Calculated properties

[r2SCAN+rVV10] amorphous SiO2 with 4.1 OH per nm², etch step (*O)2SiF2 + H2O(g) + H2O(g) → (*O)SiF2(OH) + *OH + H2O(g) (H2O breaking the Si-O back bond, with a second H2O as the proton's relay; once the site has reacted with 1 HF), at the Si that starts bonded to F at 1.57, F at 1.58, O at 1.60 and O at 1.61 Å, whose 1.61 Å bond breaks, 1.45 nm² cell (remark: one patch of a glass that a learned potential made; one site of one small amorphous model; the surface is metastable, as it has a lower form): Si-O distance at the transition state (a bond that the reaction forms) = 1.67 Å, O-H distance at the transition state (a bond that the reaction forms, shorter of two) = 1.03 Å, O-H distance at the transition state (a bond that the reaction forms, longer of two) = 1.30 Å, O-H distance at the transition state (a bond that the reaction breaks, shorter of two) = 1.14 Å, O-H distance at the transition state (a bond that the reaction breaks, longer of two) = 1.54 Å, silicon–oxygen separation in the transition state for the bond that breaks = 1.86 Å
[PBEsol] Cl substituted for Co at the Σ3 (112)[1-10] STGB in cubic fluorite-type CoSi2, area per solute atom of 1.04 nm² (remark: not checked against measurements): minimum segregation energy over all sites, relative to a substitutional site in bulk CoSi2 (negative if bound) = -0.61 eV
[r²SCAN] indium nitride (InN) [P6_3mc, no. 186], IDB* inversion domain boundary on (11-20), spacing between periodic images d = 30 Å (remark: not checked against measurements; a shift away from the gap comes only from the repetition): calculated bandgap narrowing = -0.008 eV, ΔE_VBM (E_VBM minus that of the perfect crystal) = 0.004 eV, conduction band offset relative to the perfect crystal (positive upward) = 0.012 eV
[DD-PBE0 on HSE06 geometries] 4H-silicon carbide [P6_3mc, no. 186], Si vacancy paired with O on the C site (V_Si–O_C), 4H polytype, charge -1, spin 1/2, on the hexagonal site of C and the quasi-cubic site of Si, about C1 symmetry, nucleus: C with 3 Si at 1.78 to 1.80 Å, 3.33 Å from the atom with the most spin: isotropic ¹³C hyperfine coupling constant = 18.4 MHz, ¹³C anisotropic hyperfine parameter b (A∥ = a + 2b) = 4.72 MHz, net unpaired spin inside the atomic Voronoi polyhedron = 0.051 electrons
[B2GP-PLYP-D3(BJ)//ωB97X-D3(BJ)] gaseous Ru(allyl)I(CO)2, name: (allyl)dicarbonyliodoruthenium (remark: not checked against measurements; probably a little low, as the bonds to iodine come out too short): EA_v = 1.60 eV, anion VDE = 2.68 eV
[HSE06] cubic yttrium oxide [Ia-3, no. 206], Sn on the Y site (Sn_Y), most stable geometry for each charge state (remark: not checked against measurements): E_f(strained) − E_f(unstrained) for q = +1 at E_F = E_VBM, hydrostatic ΔV/V_0 = -1.5% = -114 meV, E_f(strained) − E_f(unstrained) for q = +1 at E_F = E_VBM, hydrostatic ΔV/V_0 = +1.5% = 109 meV, change in defect formation energy at -2% biaxial strain in the (001) plane, most favorable orientation, charge state +1, Fermi level at the VBM = -122 meV, change in defect formation energy at +2% biaxial strain in the (001) plane, most favorable orientation, charge state +1, Fermi level at the VBM = 205 meV, E_form(ε = -1%) − E_form(ε = 0), uniaxial σ ∥ [110], q = +1, E_F = E_V, lowest-energy orientation = -35 meV, E_form(ε = +1%) − E_form(ε = 0), uniaxial σ ∥ [110], q = +1, E_F = E_V, lowest-energy orientation = 28 meV
[PBEsol on rescaled r2SCAN geometries] rhodium (Rh) [Fm-3m, no. 225], freestanding (100) thin film (t = 1.71 nm), 9 ML, T = 300 K, I ∥ [001] (remark: not checked against measurements): conductance per unit width in the ballistic limit = 41.1 G₀/nm, conductance per unit cross-section in the ballistic limit = 1.87 ×10¹⁵ S/m², ballistic conductance per unit area normalised by its bulk value = 0.783, (σ/τ)/(σ/τ)_bulk at equal constant τ = 0.600
[r2SCAN ΔSCF] am-InGaZnO4, In atom (with a share of the trapped electrons; neighbours O at 2.04, 2.12, 2.16, 2.29 and 2.52 Å; nearest metal In at 2.85 Å; 4.98 Å from the defect) at interstitial H (charge -1; as a hydroxyl; nearest metals Ga at 2.7 Å, In at 2.8 Å, In at 2.8 Å, Zn at 2.9 Å and In at 2.9 Å) (remark: not checked against measurements; a learned potential made the glass; it may ionize in a larger cell; metals trap two of the electrons, and in HSE06 such forms are almost never as stable as charge +1; without the cell's charged background, about 0.2 eV higher per unit of positive charge): indium 3d core-level binding energy minus its mean value in the film without defects = -0.70 eV